Relaxed structures from a DFT study of the reaction Si2H5* → SiH2* + SiH3* (decomposition of an adsorbed fragment; the group's SiH3 moves to a surface Ge atom that is bonded to its site, and its Si atom bonds to a surface Ge atom that is bonded to its site) at neighbouring atoms of two dimers in one row (Ge-Si2H5 and Ge-H) on otherwise clean Ge(001)-2×1

They can include metastable forms and reference structures, such as a clean host or a free molecule. Learned potentials proposed many of the starting structures, and made any amorphous part.

A slab (Ge112H38Si2), relaxed in r2SCAN+rVV10 with the first 64 atoms held:
152
Lattice="16.001 0 0 0 16.001 0 0 0 25" pbc="T T F"
H 2 0.829 6
H 6 0.829 6
H 10.001 0.829 6
H 14.001 0.829 6
H 2 3.171 6
H 6 3.171 6
H 10.001 3.171 6
H 14.001 3.171 6
H 2 4.829 6
H 6 4.829 6
H 10.001 4.829 6
H 14.001 4.829 6
H 2 7.171 6
H 6 7.171 6
H 10.001 7.171 6
H 14.001 7.171 6
H 2 8.83 6
H 6 8.83 6
H 10.001 8.83 6
H 14.001 8.83 6
H 2 11.172 6
H 6 11.172 6
H 10.001 11.172 6
H 14.001 11.172 6
H 2 12.83 6
H 6 12.83 6
H 10.001 12.83 6
H 14.001 12.83 6
H 2 15.172 6
H 6 15.172 6
H 10.001 15.172 6
H 14.001 15.172 6
Ge 2 2 7
Ge 6 2 7
Ge 10.001 2 7
Ge 14.001 2 7
Ge 2 6 7
Ge 6 6 7
Ge 10.001 6 7
Ge 14.001 6 7
Ge 2 10.001 7
Ge 6 10.001 7
Ge 10.001 10.001 7
Ge 14.001 10.001 7
Ge 2 14.001 7
Ge 6 14.001 7
Ge 10.001 14.001 7
Ge 14.001 14.001 7
Ge 0 2 8.414
Ge 4 2 8.414
Ge 8.001 2 8.414
Ge 12.001 2 8.414
Ge 0 6 8.414
Ge 4 6 8.414
Ge 8.001 6 8.414
Ge 12.001 6 8.414
Ge 0 10.001 8.414
Ge 4 10.001 8.414
Ge 8.001 10.001 8.414
Ge 12.001 10.001 8.414
Ge 0 14.001 8.414
Ge 4 14.001 8.414
Ge 8.001 14.001 8.414
Ge 12.001 14.001 8.414
Ge 4.017 -0.001 9.831
Ge 7.944 0.001 9.832
Ge 12.007 0.004 9.829
Ge 15.933 0 9.825
Ge 4.053 3.996 9.815
Ge 7.982 4.001 9.818
Ge 12.067 3.997 9.816
Ge 15.987 4 9.821
Ge 4.013 8.003 9.822
Ge 7.947 8.002 9.821
Ge 12.029 8.004 9.813
Ge 15.942 8.002 9.822
Ge 4.064 12.002 9.823
Ge 7.992 11.997 9.834
Ge 12.055 11.998 9.829
Ge 15.986 12.002 9.826
Ge 1.965 -0.001 11.145
Ge 2.028 4 11.143
Ge 10.033 3.981 11.126
Ge 1.97 8.003 11.147
Ge 9.992 8.026 11.126
Ge 2.032 12.006 11.143
Ge 10.036 12.011 11.172
Ge 9.972 15.996 11.167
Ge 6.016 3.979 11.31
Ge 14.031 3.991 11.323
Ge 5.975 8.013 11.319
Ge 13.975 8.009 11.327
Ge 6.026 12.013 11.332
Ge 14.026 12.011 11.328
Ge 5.977 15.988 11.341
Ge 13.963 15.998 11.33
Ge 1.991 2.002 12.532
Ge 1.997 6 12.533
Ge 10.024 6.008 12.458
Ge 1.993 10.006 12.532
Ge 1.994 14.003 12.542
Ge 9.986 2.012 12.551
Ge 9.969 9.985 12.55
Ge 9.966 14.009 12.561
Ge 5.953 5.99 12.736
Ge 5.992 1.995 12.796
Ge 13.984 1.998 12.792
Ge 14.01 5.997 12.769
Ge 5.983 10.008 12.788
Ge 13.991 10.01 12.789
Ge 6.023 13.998 12.821
Ge 13.969 14.004 12.8
Ge 8.087 6.001 13.955
Ge 8.076 1.841 14.141
Ge 0.075 1.866 14.126
Ge 3.901 2.12 14.126
Ge 11.898 2.127 14.137
Ge 11.912 5.837 14.079
Ge 3.907 5.866 14.134
Ge 0.084 6.123 14.124
Ge 0.079 9.877 14.123
Ge 3.902 10.136 14.131
Ge 8.075 10.069 14.103
Ge 11.904 10.203 14.133
Ge 3.916 13.865 14.13
Ge 11.884 13.858 14.146
Ge 0.067 14.13 14.125
Ge 8.117 14.055 14.153
Ge 0.976 3.992 14.919
Ge 3.011 8.002 14.909
Ge 11.19 8.012 14.89
Ge 0.974 12.007 14.916
Ge 3.005 15.989 14.914
Ge 10.982 15.993 14.902
Ge 8.956 3.97 15.018
Ge 8.708 7.983 15.252
Ge 8.803 12.032 15.384
Ge 3.373 3.99 15.743
Ge 0.618 8 15.731
Ge 3.365 12.003 15.748
Ge 0.614 15.997 15.739
Ge 8.61 15.968 15.723
Ge 11.412 4.012 15.755
Ge 11.35 12.018 15.796
H 8.062 4.364 16.807
H 8.085 11.989 16.752
Si 7.892 7.513 17.44
H 6.419 7.735 17.415
Si 8.265 5.273 18.03
H 9.652 5.024 18.486
H 8.487 8.362 18.506
H 7.293 4.757 19.026

A slab (Ge112H38Si2), relaxed in r2SCAN+rVV10 with the first 64 atoms held:
152
Lattice="16.001 0 0 0 16.001 0 0 0 25" pbc="T T F"
H 2 0.829 6
H 6 0.829 6
H 10.001 0.829 6
H 14.001 0.829 6
H 2 3.171 6
H 6 3.171 6
H 10.001 3.171 6
H 14.001 3.171 6
H 2 4.829 6
H 6 4.829 6
H 10.001 4.829 6
H 14.001 4.829 6
H 2 7.171 6
H 6 7.171 6
H 10.001 7.171 6
H 14.001 7.171 6
H 2 8.83 6
H 6 8.83 6
H 10.001 8.83 6
H 14.001 8.83 6
H 2 11.172 6
H 6 11.172 6
H 10.001 11.172 6
H 14.001 11.172 6
H 2 12.83 6
H 6 12.83 6
H 10.001 12.83 6
H 14.001 12.83 6
H 2 15.172 6
H 6 15.172 6
H 10.001 15.172 6
H 14.001 15.172 6
Ge 2 2 7
Ge 6 2 7
Ge 10.001 2 7
Ge 14.001 2 7
Ge 2 6 7
Ge 6 6 7
Ge 10.001 6 7
Ge 14.001 6 7
Ge 2 10.001 7
Ge 6 10.001 7
Ge 10.001 10.001 7
Ge 14.001 10.001 7
Ge 2 14.001 7
Ge 6 14.001 7
Ge 10.001 14.001 7
Ge 14.001 14.001 7
Ge 0 2 8.414
Ge 4 2 8.414
Ge 8.001 2 8.414
Ge 12.001 2 8.414
Ge 0 6 8.414
Ge 4 6 8.414
Ge 8.001 6 8.414
Ge 12.001 6 8.414
Ge 0 10.001 8.414
Ge 4 10.001 8.414
Ge 8.001 10.001 8.414
Ge 12.001 10.001 8.414
Ge 0 14.001 8.414
Ge 4 14.001 8.414
Ge 8.001 14.001 8.414
Ge 12.001 14.001 8.414
Ge 4.018 -0.001 9.831
Ge 7.945 0.002 9.833
Ge 12.007 0.004 9.829
Ge 15.934 0 9.825
Ge 4.053 3.996 9.815
Ge 7.981 4 9.818
Ge 12.066 3.996 9.816
Ge 15.986 3.999 9.821
Ge 4.012 8.003 9.822
Ge 7.946 8.002 9.82
Ge 12.029 8.004 9.813
Ge 15.942 8.002 9.822
Ge 4.064 12.002 9.823
Ge 7.992 11.996 9.835
Ge 12.055 11.998 9.829
Ge 15.986 12.002 9.826
Ge 2.028 3.999 11.143
Ge 10.032 3.978 11.125
Ge 1.969 8.002 11.146
Ge 9.992 8.021 11.125
Ge 2.033 12.005 11.143
Ge 1.965 15.999 11.145
Ge 10.036 12.007 11.174
Ge 9.973 15.995 11.167
Ge 13.964 -0.001 11.33
Ge 6.016 3.979 11.31
Ge 14.03 3.992 11.323
Ge 5.974 8.013 11.319
Ge 13.975 8.009 11.327
Ge 6.026 12.014 11.332
Ge 14.026 12.013 11.327
Ge 5.977 15.989 11.341
Ge 1.991 2 12.532
Ge 1.997 5.999 12.532
Ge 10.023 6.003 12.455
Ge 1.993 10.004 12.532
Ge 1.995 14.002 12.541
Ge 9.986 2.01 12.551
Ge 9.969 9.979 12.552
Ge 9.967 14.007 12.558
Ge 5.953 5.99 12.736
Ge 5.992 1.996 12.797
Ge 13.984 1.999 12.792
Ge 14.009 5.999 12.768
Ge 5.982 10.009 12.788
Ge 13.993 10.012 12.788
Ge 6.023 13.999 12.821
Ge 13.97 14.007 12.798
Ge 8.087 6.001 13.954
Ge 8.077 1.842 14.142
Ge 0.075 1.867 14.126
Ge 3.902 2.123 14.126
Ge 11.898 2.137 14.138
Ge 11.909 5.848 14.075
Ge 3.906 5.868 14.132
Ge 0.083 6.125 14.124
Ge 0.08 9.879 14.123
Ge 3.902 10.138 14.132
Ge 8.075 10.069 14.104
Ge 11.909 10.214 14.135
Ge 3.916 13.868 14.13
Ge 11.884 13.872 14.142
Ge 0.068 14.132 14.125
Ge 8.119 14.058 14.152
Ge 10.981 0.004 14.904
Ge 0.977 3.994 14.916
Ge 3.01 8.004 14.909
Ge 11.19 8.025 14.886
Ge 0.975 12.009 14.917
Ge 3.006 15.992 14.915
Ge 8.955 3.972 15.02
Ge 8.709 7.983 15.25
Ge 8.801 12.035 15.382
Ge 3.372 3.993 15.742
Ge 0.618 8.001 15.732
Ge 3.366 12.005 15.748
Ge 0.614 15.999 15.739
Ge 8.608 15.97 15.724
Ge 11.413 4.024 15.755
Ge 11.347 12.03 15.79
H 8.055 4.367 16.802
H 8.086 11.99 16.751
Si 7.912 7.518 17.447
H 6.444 7.768 17.45
Si 8.26 5.271 18.029
H 9.642 5.005 18.492
H 8.541 8.352 18.505
H 7.277 4.763 19.019

A slab (Ge112H40Si2), relaxed in r2SCAN+rVV10 with the first 64 atoms held:
154
Lattice="16.001 0 0 0 16.001 0 0 0 25" pbc="T T F"
H 2 0.829 6
H 6 0.829 6
H 10.001 0.829 6
H 14.001 0.829 6
H 2 3.171 6
H 6 3.171 6
H 10.001 3.171 6
H 14.001 3.171 6
H 2 4.829 6
H 6 4.829 6
H 10.001 4.829 6
H 14.001 4.829 6
H 2 7.171 6
H 6 7.171 6
H 10.001 7.171 6
H 14.001 7.171 6
H 2 8.83 6
H 6 8.83 6
H 10.001 8.83 6
H 14.001 8.83 6
H 2 11.172 6
H 6 11.172 6
H 10.001 11.172 6
H 14.001 11.172 6
H 2 12.83 6
H 6 12.83 6
H 10.001 12.83 6
H 14.001 12.83 6
H 2 15.172 6
H 6 15.172 6
H 10.001 15.172 6
H 14.001 15.172 6
Ge 2 2 7
Ge 6 2 7
Ge 10.001 2 7
Ge 14.001 2 7
Ge 2 6 7
Ge 6 6 7
Ge 10.001 6 7
Ge 14.001 6 7
Ge 2 10.001 7
Ge 6 10.001 7
Ge 10.001 10.001 7
Ge 14.001 10.001 7
Ge 2 14.001 7
Ge 6 14.001 7
Ge 10.001 14.001 7
Ge 14.001 14.001 7
Ge 0 2 8.414
Ge 4 2 8.414
Ge 8.001 2 8.414
Ge 12.001 2 8.414
Ge 0 6 8.414
Ge 4 6 8.414
Ge 8.001 6 8.414
Ge 12.001 6 8.414
Ge 0 10.001 8.414
Ge 4 10.001 8.414
Ge 8.001 10.001 8.414
Ge 12.001 10.001 8.414
Ge 0 14.001 8.414
Ge 4 14.001 8.414
Ge 8.001 14.001 8.414
Ge 12.001 14.001 8.414
Ge 4.02 0 9.83
Ge 7.946 0.003 9.829
Ge 12.01 0.004 9.826
Ge 15.939 0.001 9.823
Ge 4.057 3.997 9.818
Ge 7.988 3.996 9.819
Ge 12.063 3.995 9.82
Ge 15.981 4.001 9.828
Ge 4.015 8.002 9.824
Ge 7.959 8.001 9.823
Ge 12.029 8.003 9.813
Ge 15.942 8 9.824
Ge 4.059 12.001 9.824
Ge 7.98 12.002 9.82
Ge 12.044 11.999 9.826
Ge 15.981 12 9.829
Ge 1.969 0 11.144
Ge 2.029 4.002 11.144
Ge 10.031 3.99 11.134
Ge 1.971 8 11.147
Ge 9.999 8.01 11.134
Ge 2.028 12.002 11.146
Ge 9.974 0.005 11.162
Ge 10.011 11.998 11.15
Ge 13.97 0.009 11.325
Ge 6.025 3.986 11.313
Ge 14.023 4.006 11.337
Ge 5.983 8.007 11.315
Ge 13.977 7.995 11.329
Ge 6.026 12.008 11.33
Ge 14.012 11.995 11.328
Ge 5.98 15.996 11.34
Ge 1.996 2.002 12.532
Ge 2.004 6 12.539
Ge 10.07 5.995 12.47
Ge 1.997 10.002 12.536
Ge 9.997 9.996 12.516
Ge 1.998 14.003 12.537
Ge 9.962 14.003 12.522
Ge 9.986 2.009 12.559
Ge 5.983 5.995 12.748
Ge 5.998 2.002 12.799
Ge 13.991 2.003 12.797
Ge 13.982 6.003 12.804
Ge 5.994 10 12.784
Ge 13.995 9.996 12.792
Ge 6.017 14 12.809
Ge 14.007 14.004 12.774
Ge 8.13 6.024 13.953
Ge 0.084 1.872 14.128
Ge 3.907 2.127 14.127
Ge 3.924 5.868 14.132
Ge 11.877 5.892 14.117
Ge 0.082 6.129 14.126
Ge 0.083 9.867 14.132
Ge 8.108 10.001 14.073
Ge 11.873 9.994 14.079
Ge 3.912 10.131 14.13
Ge 3.917 13.87 14.128
Ge 11.898 13.983 14.074
Ge 0.082 14.13 14.132
Ge 8.119 14.092 14.13
Ge 8.081 1.868 14.154
Ge 11.909 2.166 14.15
Ge 10.955 0.063 14.937
Ge 0.985 4.002 14.918
Ge 3.021 7.998 14.915
Ge 0.982 11.998 14.915
Ge 3.012 15.997 14.916
Ge 8.981 3.992 15.026
Ge 8.764 7.969 15.305
Ge 11.269 7.956 15.309
Ge 8.711 12.024 15.321
Ge 11.207 11.994 15.336
Ge 0.62 0.002 15.742
Ge 3.381 3.996 15.743
Ge 0.629 7.994 15.742
Ge 3.374 12.003 15.742
Ge 8.578 15.98 15.74
Ge 11.43 4.042 15.77
H 8.04 4.34 16.795
H 11.749 7.986 16.773
H 8.213 11.983 16.778
H 11.763 12.016 16.77
H 6.21 7.6 17.167
Si 7.682 7.483 17.367
Si 8.145 5.275 18.009
H 9.528 5.107 18.515
H 8.081 8.359 18.503
H 7.171 4.71 18.977

A slab (Ge112H38Si2), relaxed in r2SCAN+rVV10 with the first 64 atoms held:
152
Lattice="16.001 0 0 0 16.001 0 0 0 25" pbc="T T F"
H 2 0.829 6
H 6 0.829 6
H 10.001 0.829 6
H 14.001 0.829 6
H 2 3.171 6
H 6 3.171 6
H 10.001 3.171 6
H 14.001 3.171 6
H 2 4.829 6
H 6 4.829 6
H 10.001 4.829 6
H 14.001 4.829 6
H 2 7.171 6
H 6 7.171 6
H 10.001 7.171 6
H 14.001 7.171 6
H 2 8.83 6
H 6 8.83 6
H 10.001 8.83 6
H 14.001 8.83 6
H 2 11.172 6
H 6 11.172 6
H 10.001 11.172 6
H 14.001 11.172 6
H 2 12.83 6
H 6 12.83 6
H 10.001 12.83 6
H 14.001 12.83 6
H 2 15.172 6
H 6 15.172 6
H 10.001 15.172 6
H 14.001 15.172 6
Ge 2 2 7
Ge 6 2 7
Ge 10.001 2 7
Ge 14.001 2 7
Ge 2 6 7
Ge 6 6 7
Ge 10.001 6 7
Ge 14.001 6 7
Ge 2 10.001 7
Ge 6 10.001 7
Ge 10.001 10.001 7
Ge 14.001 10.001 7
Ge 2 14.001 7
Ge 6 14.001 7
Ge 10.001 14.001 7
Ge 14.001 14.001 7
Ge 0 2 8.414
Ge 4 2 8.414
Ge 8.001 2 8.414
Ge 12.001 2 8.414
Ge 0 6 8.414
Ge 4 6 8.414
Ge 8.001 6 8.414
Ge 12.001 6 8.414
Ge 0 10.001 8.414
Ge 4 10.001 8.414
Ge 8.001 10.001 8.414
Ge 12.001 10.001 8.414
Ge 0 14.001 8.414
Ge 4 14.001 8.414
Ge 8.001 14.001 8.414
Ge 12.001 14.001 8.414
Ge 4.019 0 9.829
Ge 7.944 0.002 9.828
Ge 12.009 0.004 9.825
Ge 15.94 0.001 9.821
Ge 4.055 3.996 9.817
Ge 7.986 3.997 9.817
Ge 12.063 3.996 9.82
Ge 15.982 4.001 9.826
Ge 4.016 8.002 9.823
Ge 7.96 8.003 9.828
Ge 12.029 8.005 9.817
Ge 15.943 8 9.823
Ge 4.06 12.002 9.823
Ge 7.982 12.001 9.825
Ge 12.043 11.998 9.829
Ge 15.981 12.001 9.827
Ge 1.969 0.002 11.144
Ge 2.029 4.002 11.143
Ge 10.03 3.992 11.133
Ge 1.972 8.001 11.146
Ge 10.004 8.018 11.147
Ge 2.028 12.004 11.144
Ge 9.974 0.007 11.16
Ge 10.015 12.001 11.163
Ge 13.971 0.009 11.321
Ge 6.021 3.983 11.31
Ge 14.025 4.003 11.332
Ge 5.98 8.006 11.316
Ge 13.978 7.993 11.328
Ge 6.024 12.008 11.331
Ge 14.015 11.996 11.327
Ge 5.978 15.996 11.338
Ge 1.994 2.003 12.531
Ge 2.003 6 12.538
Ge 10.061 6.002 12.477
Ge 1.995 10.003 12.532
Ge 9.97 10.003 12.547
Ge 1.998 14.004 12.536
Ge 9.953 14.005 12.531
Ge 9.984 2.012 12.551
Ge 5.978 5.99 12.744
Ge 5.998 2 12.798
Ge 13.99 2.001 12.793
Ge 13.986 5.998 12.8
Ge 5.983 9.998 12.784
Ge 14 9.996 12.789
Ge 6.013 14.002 12.808
Ge 14.009 14.005 12.771
Ge 8.118 6.019 13.959
Ge 0.081 1.87 14.127
Ge 8.082 1.863 14.149
Ge 3.907 2.125 14.125
Ge 11.905 2.153 14.138
Ge 3.921 5.864 14.132
Ge 11.887 5.875 14.115
Ge 0.082 6.124 14.124
Ge 0.084 9.865 14.129
Ge 8.075 10.003 14.1
Ge 11.894 9.991 14.095
Ge 3.905 10.129 14.128
Ge 3.915 13.868 14.128
Ge 11.909 13.965 14.08
Ge 0.082 14.13 14.129
Ge 8.108 14.096 14.134
Ge 10.962 0.046 14.921
Ge 0.982 3.998 14.92
Ge 3.018 7.994 14.914
Ge 0.978 11.998 14.913
Ge 3.009 15.994 14.914
Ge 8.981 3.987 15.022
Ge 11.283 7.946 15.315
Ge 8.762 7.966 15.304
Ge 8.701 12.029 15.325
Ge 11.224 11.988 15.376
Ge 0.618 0.001 15.741
Ge 3.38 3.993 15.742
Ge 0.625 7.991 15.739
Ge 3.37 12 15.742
Ge 8.587 15.982 15.742
Ge 11.432 4.023 15.761
H 8.045 4.327 16.79
H 8.186 12.003 16.776
H 6.206 7.58 17.171
Si 7.679 7.47 17.365
Si 8.151 5.263 18.005
H 9.534 5.094 18.508
H 8.076 8.343 18.503
H 7.178 4.693 18.972

A slab (Ge112H40Si2), relaxed in r2SCAN+rVV10 with the first 64 atoms held:
154
Lattice="16.001 0 0 0 16.001 0 0 0 25" pbc="T T F"
H 2 0.829 6
H 6 0.829 6
H 10.001 0.829 6
H 14.001 0.829 6
H 2 3.171 6
H 6 3.171 6
H 10.001 3.171 6
H 14.001 3.171 6
H 2 4.829 6
H 6 4.829 6
H 10.001 4.829 6
H 14.001 4.829 6
H 2 7.171 6
H 6 7.171 6
H 10.001 7.171 6
H 14.001 7.171 6
H 2 8.83 6
H 6 8.83 6
H 10.001 8.83 6
H 14.001 8.83 6
H 2 11.172 6
H 6 11.172 6
H 10.001 11.172 6
H 14.001 11.172 6
H 2 12.83 6
H 6 12.83 6
H 10.001 12.83 6
H 14.001 12.83 6
H 2 15.172 6
H 6 15.172 6
H 10.001 15.172 6
H 14.001 15.172 6
Ge 2 2 7
Ge 6 2 7
Ge 10.001 2 7
Ge 14.001 2 7
Ge 2 6 7
Ge 6 6 7
Ge 10.001 6 7
Ge 14.001 6 7
Ge 2 10.001 7
Ge 6 10.001 7
Ge 10.001 10.001 7
Ge 14.001 10.001 7
Ge 2 14.001 7
Ge 6 14.001 7
Ge 10.001 14.001 7
Ge 14.001 14.001 7
Ge 0 2 8.414
Ge 4 2 8.414
Ge 8.001 2 8.414
Ge 12.001 2 8.414
Ge 0 6 8.414
Ge 4 6 8.414
Ge 8.001 6 8.414
Ge 12.001 6 8.414
Ge 0 10.001 8.414
Ge 4 10.001 8.414
Ge 8.001 10.001 8.414
Ge 12.001 10.001 8.414
Ge 0 14.001 8.414
Ge 4 14.001 8.414
Ge 8.001 14.001 8.414
Ge 12.001 14.001 8.414
Ge 4.019 -0.001 9.828
Ge 7.942 0.001 9.825
Ge 12.015 0.003 9.823
Ge 15.94 0.001 9.823
Ge 4.051 3.993 9.809
Ge 8.004 4 9.827
Ge 12.049 4.003 9.835
Ge 15.983 3.998 9.822
Ge 4.014 8.001 9.823
Ge 7.951 8.001 9.822
Ge 12.028 7.999 9.822
Ge 15.94 8 9.824
Ge 4.052 12.008 9.81
Ge 7.998 12 9.826
Ge 12.038 11.995 9.834
Ge 15.986 12.004 9.822
Ge 1.97 0.001 11.144
Ge 9.975 -0.001 11.149
Ge 2.028 3.999 11.138
Ge 1.97 8.002 11.145
Ge 9.988 8.003 11.138
Ge 2.029 12.008 11.14
Ge 10.029 4.04 11.194
Ge 10.02 11.962 11.193
Ge 13.972 0.005 11.328
Ge 6.021 3.971 11.286
Ge 14.028 3.999 11.327
Ge 5.979 8.006 11.315
Ge 13.98 7.994 11.338
Ge 6.018 12.032 11.291
Ge 14.022 12.001 11.315
Ge 5.979 15.994 11.337
Ge 1.999 2.003 12.53
Ge 10.006 2.007 12.545
Ge 2.004 5.996 12.529
Ge 2.005 10.008 12.528
Ge 2 14.003 12.536
Ge 9.964 14.001 12.521
Ge 10.044 6.058 12.581
Ge 10.01 9.939 12.576
Ge 5.974 5.961 12.715
Ge 5.984 10.043 12.726
Ge 5.998 2 12.787
Ge 14.004 2.001 12.797
Ge 13.999 5.982 12.798
Ge 14.015 10.014 12.78
Ge 6.017 14 12.801
Ge 14.013 14 12.776
Ge 8.04 6.014 14.038
Ge 8.054 10.015 14.041
Ge 0.092 1.871 14.132
Ge 8.081 1.853 14.139
Ge 3.911 2.126 14.123
Ge 11.918 2.143 14.147
Ge 3.933 5.847 14.103
Ge 0.095 6.125 14.123
Ge 0.098 9.871 14.126
Ge 11.928 9.983 14.104
Ge 3.933 10.153 14.101
Ge 3.921 13.867 14.125
Ge 11.902 13.971 14.076
Ge 0.088 14.127 14.135
Ge 8.121 14.089 14.125
Ge 11.924 5.922 14.157
Ge 3.079 8 14.848
Ge 10.956 0.045 14.945
Ge 0.992 4 14.92
Ge 9.024 3.956 14.942
Ge 0.99 11.997 14.921
Ge 3.017 15.994 14.912
Ge 8.703 12.015 15.311
Ge 11.203 11.983 15.339
Ge 7.99 8.014 15.433
Ge 11.865 7.976 15.507
Ge 0.627 0 15.744
Ge 3.39 3.998 15.739
Ge 11.41 4.026 15.748
Ge 0.718 7.996 15.704
Ge 3.388 11.998 15.741
Ge 8.571 15.972 15.746
H 6.646 7.988 16.187
Si 9.887 8.019 16.832
H 8.206 11.973 16.767
H 11.745 12.021 16.779
H 14.297 6.793 17.302
Si 13.437 8.003 17.308
H 14.274 9.229 17.285
H 9.888 6.837 17.739
H 9.899 9.249 17.673
H 12.648 8.006 18.569

A slab (Ge112H38Si2), relaxed in r2SCAN+rVV10 with the first 64 atoms held:
152
Lattice="16.001 0 0 0 16.001 0 0 0 25" pbc="T T F"
H 2 0.829 6
H 6 0.829 6
H 10.001 0.829 6
H 14.001 0.829 6
H 2 3.171 6
H 6 3.171 6
H 10.001 3.171 6
H 14.001 3.171 6
H 2 4.829 6
H 6 4.829 6
H 10.001 4.829 6
H 14.001 4.829 6
H 2 7.171 6
H 6 7.171 6
H 10.001 7.171 6
H 14.001 7.171 6
H 2 8.83 6
H 6 8.83 6
H 10.001 8.83 6
H 14.001 8.83 6
H 2 11.172 6
H 6 11.172 6
H 10.001 11.172 6
H 14.001 11.172 6
H 2 12.83 6
H 6 12.83 6
H 10.001 12.83 6
H 14.001 12.83 6
H 2 15.172 6
H 6 15.172 6
H 10.001 15.172 6
H 14.001 15.172 6
Ge 2 2 7
Ge 6 2 7
Ge 10.001 2 7
Ge 14.001 2 7
Ge 2 6 7
Ge 6 6 7
Ge 10.001 6 7
Ge 14.001 6 7
Ge 2 10.001 7
Ge 6 10.001 7
Ge 10.001 10.001 7
Ge 14.001 10.001 7
Ge 2 14.001 7
Ge 6 14.001 7
Ge 10.001 14.001 7
Ge 14.001 14.001 7
Ge 0 2 8.414
Ge 4 2 8.414
Ge 8.001 2 8.414
Ge 12.001 2 8.414
Ge 0 6 8.414
Ge 4 6 8.414
Ge 8.001 6 8.414
Ge 12.001 6 8.414
Ge 0 10.001 8.414
Ge 4 10.001 8.414
Ge 8.001 10.001 8.414
Ge 12.001 10.001 8.414
Ge 0 14.001 8.414
Ge 4 14.001 8.414
Ge 8.001 14.001 8.414
Ge 12.001 14.001 8.414
Ge 4.019 0 9.827
Ge 7.943 0.001 9.826
Ge 12.015 0.002 9.823
Ge 15.94 0.001 9.822
Ge 4.052 3.993 9.809
Ge 8.003 4 9.827
Ge 12.05 4.004 9.835
Ge 15.985 3.998 9.822
Ge 4.015 8 9.822
Ge 7.95 8.002 9.825
Ge 12.025 8 9.826
Ge 15.941 8 9.824
Ge 4.052 12.008 9.81
Ge 7.997 12 9.826
Ge 12.039 11.995 9.835
Ge 15.987 12.003 9.821
Ge 1.97 0 11.143
Ge 2.03 3.999 11.138
Ge 1.97 8 11.144
Ge 2.029 12.004 11.14
Ge 10.028 4.037 11.192
Ge 9.984 7.999 11.151
Ge 10.018 11.963 11.195
Ge 9.978 15.999 11.151
Ge 13.972 0.007 11.326
Ge 6.021 3.973 11.286
Ge 14.03 3.998 11.325
Ge 5.976 8.004 11.316
Ge 13.979 7.991 11.337
Ge 6.018 12.033 11.29
Ge 14.024 12.002 11.314
Ge 5.977 15.998 11.334
Ge 2 2.001 12.529
Ge 10 2.004 12.544
Ge 2.006 5.995 12.53
Ge 2.006 10.005 12.528
Ge 1.999 14.001 12.534
Ge 9.953 13.996 12.529
Ge 10.048 6.051 12.59
Ge 10.005 9.946 12.589
Ge 5.979 5.961 12.717
Ge 5.983 10.043 12.722
Ge 5.999 2.002 12.787
Ge 14.003 2.002 12.796
Ge 14.002 5.98 12.796
Ge 14.023 10.014 12.777
Ge 6.013 14.004 12.797
Ge 14.015 14.001 12.774
Ge 0.091 1.873 14.129
Ge 8.082 1.858 14.138
Ge 3.913 2.13 14.123
Ge 11.916 2.145 14.143
Ge 3.937 5.848 14.101
Ge 8.03 6.023 14.065
Ge 0.097 6.127 14.124
Ge 0.102 9.869 14.126
Ge 8.033 10.011 14.064
Ge 11.941 9.986 14.11
Ge 3.936 10.155 14.098
Ge 3.918 13.871 14.121
Ge 11.909 13.96 14.081
Ge 0.089 14.129 14.132
Ge 8.107 14.1 14.129
Ge 11.928 5.913 14.158
Ge 10.962 0.042 14.931
Ge 0.994 4.002 14.917
Ge 9.019 3.963 14.943
Ge 3.09 8.002 14.85
Ge 0.991 11.999 14.916
Ge 3.016 15.999 14.91
Ge 8.679 12.023 15.311
Ge 11.202 11.983 15.369
Ge 7.957 8.015 15.462
Ge 11.878 7.97 15.494
Ge 0.626 0.002 15.742
Ge 3.391 4.001 15.739
Ge 11.406 4.021 15.748
Ge 0.725 7.997 15.705
Ge 3.388 12.001 15.736
Ge 8.578 15.98 15.744
Si 9.885 8.011 16.822
H 8.174 11.986 16.765
H 14.293 6.781 17.311
Si 13.439 7.995 17.311
H 14.28 9.218 17.29
H 9.911 6.82 17.718
H 9.926 9.233 17.675
H 12.638 8.003 18.565
